Simulation summary

| crystal | space group | case | method | remark | formation energy [eV per atom] | measured |
|---|---|---|---|---|---|---|
| Sr2Ti2As2OF2 | I4/mmm, no. 139 | - | r²SCAN | - | -2.65 | - |
| YPd2Zn | R-3m, no. 166 | - | HSE06 | doubtful: it includes the strain energy of another functional's geometry | -0.90 | - |
| Ti3Ru4Ir2Al3 | P-3m1, no. 164 | - | r²SCAN | doubtful: it includes the strain energy of another functional's geometry | -1.01 | - |
| Hf2MnIn | P4/mmm, no. 123 | - | RPA@PBEsol | doubtful: it includes the strain energy of another functional's geometry | -0.20 | - |
| Cr2FeGaN | P4/mmm, no. 123 | - | PET-OMat-S (machine-learned potential) | - | -0.27 | - |
| MoRu2Ni | P4/mmm | - | RPA@r2SCAN | - | 0.02 | - |
| Ti2Fe2RhNiAl2 | P-4m2 | - | HSE06 | doubtful: it includes the strain energy of another functional's geometry | -0.50 | - |
| Ta6PtAl | Pm-3 | - | r²SCAN | - | -0.32 | - |
| MgHg3STe3 | R3m, no. 160 | - | rVV10 | doubtful: it includes the strain energy of another functional's geometry | -0.25 | - |
| PdAuSb4 | P4/mmm | - | GGA-PBEsol | - | -0.13 | - |
| Ca2LiIn3Al4 | P-4m2 | - | GGA-PBEsol | - | -0.21 | - |
| BeLi2GeSe4 | Ama2, no. 40 | - | r2SCAN-L | doubtful: it includes the strain energy of another functional's geometry | -0.74 | - |
| SnSi2O6 | C222 | P2 order with 67% unlike pairs | r²SCAN | - | -2.47 | - |
| n = 2 Ruddlesden–Popper Sr3Ti2O7 | - | - | vdW-DF2 | doubtful: it includes the strain energy of another functional's geometry | -3.45 | - |
| Mn2AgSnS4 | I-4, no. 82 | - | r²SCAN | - | -0.66 | - |
| TiFe4Zn | F-43m, no. 216 | - | mBEEF | doubtful: it includes the strain energy of another functional's geometry | -0.12 | - |
| Ir8Si | I4/mmm | - | optB88-vdW | doubtful: it includes the strain energy of another functional's geometry | 0.05 | - |
| NdHgPO | R-3m, no. 166 | - | MACE-MPA-0 (machine-learned potential) | - | -1.61 | - |
| Ta2CoCuAl4 | R-3m, no. 166 | - | SevenNet-0 (machine-learned potential) | - | -0.05 | - |
| TaAg3 | Pm-3m, no. 221 | - | GGA-PBEsol | - | 0.62 | - |
| Au2AgSb | P4/mmm, no. 123 | - | GGA-PBEsol | - | 0.01 | - |
| VNi2Si3 | I-42d, no. 122 | - | LDA | doubtful: it includes the strain energy of another functional's geometry | -0.39 | - |
| Ag2O | Pnma | - | GGA-PBEsol | - | 0.00 | Ag2O (Pn-3m): formation enthalpy = -0.106 eV/atom (298 K) |
| antiperovskite Ni3GaC | - | - | HSE06 | - | -0.11 | - |
| Ga5As2Sb3 | R-3m, no. 166 | - | GGA-PBEsol | - | -0.01 | - |
| Pt4Ni4Ga | I4/mmm, no. 139 | - | AM05 | doubtful: it includes the strain energy of another functional's geometry | -0.24 | - |
| Y2Co5P2 | P4/mmm, no. 123 | - | r²SCAN | - | -0.48 | - |
| SrCuPb | P63/mmc, no. 194 | - | HSE06 | doubtful: it relaxed to a cell whose proportions differ from the given one's by over 8% | -0.32 | - |
| TaTi2Se4Te2 | P3m1 | - | SCAN+rVV10 | - | -0.84 | - |
| BaAgGa3 | I4mm, no. 107 | - | GGA-PBEsol | - | -0.40 | - |
| FeCo3Ni3 | R3m, no. 160 | - | GGA-PBEsol | - | 0.02 | - |
| IrAl8 | I4/mmm | - | GAM | - | -0.18 | - |